Computed values

* SnHfS₄ [P2₁/m], two-dimensional structure, layer number N = 1: SCAN electron affinity χ 5.21 eV